compound, system, theory, remark, "minimum segregation energy over all sites, relative to the most stable bulk Ir site (negative if bound) [eV]"
fcc Ir Σ3(112)[1-10] symmetric tilt GB with Ti solute, 1.38 solute atoms per nm², DFT (PBEsol), the same calculation in r2SCAN missed its lab check; the solute's site lies off the boundary plane, 0.09